Simulation summary

At the RPBE//r²SCAN+rVV10 level, the etch step (*Ge)2(*GeH)Si(OH) + HCl(g) → (*Ge)2(*GeH)SiCl + H2O(g) (HCl replacing OH) on (100)-oriented Si0.5Ge0.5 with every surface dimer passivated as Si–OH and Ge–H, on alternate sides of the dimer row (at the Si atom initially bonded to one O (1.66 Å) and three Ge (2.39, 2.39, 2.46 Å), 1.66 Å bond cleaved, 1.22 nm² surface cell) (remark: r2SCAN+rVV10 missed its lab check on barriers; one random arrangement of the alloy) shows a reaction barrier measured from the adsorbed initial state of 0.93 eV, a relative TS energy (separated reactants = 0) of 0.81 eV and a reverse barrier from the adsorbed products of 0.97 eV.
At the r²SCAN+rVV10 level, the etch step (*O)3Si(OH) + HF(g) + NH3(g) → (*O)2SiF(OH) + *OH + NH3(g) (HF breaking the Si-O back bond, with NH3 as the proton's relay) on α-quartz SiO2(10-10) with 7.6 vicinal silanols per nm² (1.31 nm² cell) (remark: this method missed its lab check on barriers) shows a reaction barrier measured from the adsorbed initial state of 1.34 eV, a relative TS energy (separated reactants = 0) of -0.06 eV and a reverse barrier from the adsorbed products of 0.20 eV.